Simulation summary

| Formula | Functional | Remark | 200 °C forward rate constant per site at unit coverages, log10(k/s⁻¹) | 300 °C forward rate constant per site at unit coverages, log10(k/s⁻¹) | 400 °C forward rate constant per site at unit coverages, log10(k/s⁻¹) | log10 of the reverse reaction rate per site in s⁻¹ at unit coverages and 300 °C |
|---|---|---|---|---|---|---|
| C2H5* + O* → C2H4* + OH* step on the (321) surface of Mo | harmonic transition-state theory on rev-vdW-DF2 | this method missed its lab check on barriers | -0.5 | 1.8 | 3.4 | 5.0 |